Calculated properties

AgCs2TeCl (space group P6_3/mmc) by r2SCAN meta-GGA → formation energy per atom -1.4 eV/atom
LiAsTeS (space group P2_1/m) by r2SCAN+D4 → formation energy per atom -0.6 eV/atom
Li2MgC2O6 (space group R3), spin-paired calculation by HSE06 hybrid DFT → formation energy per atom -2.0 eV/atom
1T-MnLi2O2 by r2SCAN+rVV10 → formation energy per atom -2.0 eV/atom
lead manganite (space group Fd-3m) by r2SCAN+U → formation energy per atom -1.5 eV/atom
MoCs2Br6 (space group I4/mmm) by r2SCAN+rVV10 → formation energy per atom -1.4 eV/atom
LiNdS2 (space group Pmma) by r2SCAN meta-GGA → formation energy per atom -2.0 eV/atom
RuNi2Ta2 (space group I4/mmm) by r2SCAN meta-GGA → formation energy per atom -0.3 eV/atom
SnHf2N4 (space group Fd-3m) by r2SCAN+rVV10 → formation energy per atom -1.3 eV/atom
β-MnO2 (space group P42/mnm) by r2SCAN+U → formation energy per atom -1.8 eV/atom; vs lab value: formation enthalpy = -520 kJ/mol (β, 298.15 K)
Ni4Cu3CaO12 (space group Im-3), spin-paired calculation by r2SCAN meta-GGA → formation energy per atom -1.1 eV/atom
H3OCl5 (space group Cm) by r2SCAN+D4 → formation energy per atom -0.6 eV/atom
Ca2SrAs2 (space group P-3m1) by r2SCAN meta-GGA → formation energy per atom -1.4 eV/atom
KAu (space group Pnma) by DFT (PBE) → formation energy per atom -0.3 eV/atom
elpasolite-type N2H8NaVF6 by r2SCAN meta-GGA → formation energy per atom -1.7 eV/atom
Ni2CoMgB2 (space group P6_222) by r2SCAN meta-GGA → formation energy per atom -0.3 eV/atom